crystal & space group & system & theory & remark & result \\
\hline
Nb₈C₃N₅ & Pmmm & (001) biaxial strain, ε = +0.5% & PBE & - & atomic volume 11.1 Å³ per atom \\
Ge₂HfTiO₆ & Pmm2 & - & SevenNet-0 (machine-learned potential) & - & atomic volume 13.3 Å³ per atom \\
alpha-Al2O3 & R-3c & - & optB88-vdW & - & hole effective mass m_h* harmonically averaged over directions 0.956 m_e \\
ZnCdSSe & P3m1 & - & PBE+D3(BJ) & - & hole effective mass m_h* harmonically averaged over directions 0.343 m_e \\
PbGe₂SeTe₂ & P3m1 & - & MACE-MPA-0 (machine-learned potential) & without LO-TO splitting & highest Γ-point phonon frequency 178 cm^-1 \\
SiSn & I-4m2 & under 2 GPa & r2SCAN & - & lattice constant a 5.280 Å; unit cell dimension c 3.013 Å; ρ 5.805 g/cm³; average nearest-neighbour interatomic distance 2.745 Å; shortest center-to-vertex distance in the Si coordination polyhedron 2.745 Å; longest center-to-vertex distance in the Si coordination polyhedron 3.013 Å \\
RbKSeBr₆ & P4/nmm & - & MACE-MPA-0 (machine-learned potential) & - & atomic volume 35.2 Å³ per atom \\
hafnium tungsten oxide HfWO₅ & I4mm & - & LDA & - & calculated energy gap 1.48 eV \\
Ga2PAs & P3m1 & - & PBEsol & - & average electron effective mass 0.08 m_e \\
GeHf₅N₈ & Pm & - & SevenNet-0 (machine-learned potential) & - & atomic volume 15.3 Å³ per atom \\
Sb₂PAs & P-4m2 & - & PBE & - & atomic volume 29.6 Å³ per atom \\
Ge₄SSe₃ & Pm & - & LDA & - & hole effective mass m_h* harmonically averaged over directions 0.569 m_e \\
gallium aluminum nitride GaAlN₂ & P-4m2 & - & PET-OMAD-S+D3(BJ) (machine-learned potential) & - & atomic volume 10.7 Å³ per atom \\
niobium iron gallium carbide Nb₃Fe₃Ga₂C₂ & P-4m2 & - & PBE & - & ρ 7.456 g/cm³; average nearest-neighbour interatomic distance 2.168 Å; lattice constant a 4.095 Å; unit cell dimension c 8.098 Å; average of the 2 shortest interatomic distances from the Nb site 2.075 Å \\
Ag-Cu-Al compound Ag₂CuAl & I-4m2 & - & PET-MAD-S 1.6 (machine-learned potential) & - & bulk elastic modulus 104 GPa \\
magnesium cadmium oxide MgCdO₂ & P4/mmm & - & PBE & doubtful: it includes the strain energy of another functional's geometry & formation enthalpy -1.70 eV atom⁻¹ \\